DFT results

Compound & Space group & Case & Functional & Remark & Substitution energy [eV] \\
\hline
211 MAX phase Nb$_{2}$AlC & - & Lu-for-Nb substitution (Lu$_{\mathrm{Nb}}$), 1/16 substitution & PET-OMat-S (machine-learned potential) & - & 0.34 \\
chalcopyrite BeGeAs$_{2}$ & - & Te-for-As substitution (Te$_{\mathrm{As}}$), 1/20 substitution & hybrid DFT (HSE06) & doubtful: it includes the strain energy of another functional's geometry & 1.44 \\
skutterudite rhodium triphosphide & - & Ag-for-Rh substitution (Ag$_{\mathrm{Rh}}$), 1/8 substitution & r2SCAN+rVV10 & - & 4.23 \\
SrAuCuSi$_{2}$ & I-4m2 & Ni-for-Cu substitution (Ni$_{\mathrm{Cu}}$), 1/5 substitution & PET-OMat-S (machine-learned potential) & - & -0.30 \\
TiMoGa & I4mm & Zn substituting for Ga, 1 in 9 & DFT (r2SCAN) & - & 0.92 \\
barium titanate & C222$_{1}$ & Sc-for-Ba substitution (Sc$_{\mathrm{Ba}}$) (site 2 of 2), 1/6 substitution & DFT (PBEsol) & - & 0.81 \\
MgZn2-type KAg$_{2}$ & - & La-for-K substitution (La$_{\mathrm{K}}$), 1/12 substitution & WC & doubtful: it includes the strain energy of another functional's geometry & -0.57 \\
Ba$_{2}$MgB$_{2}$O$_{6}$ & R-3m & Cl-for-O substitution (Cl$_{\mathrm{O}}$), 1/24 substitution & MACE-MPA-0 (machine-learned potential) & - & 3.20 \\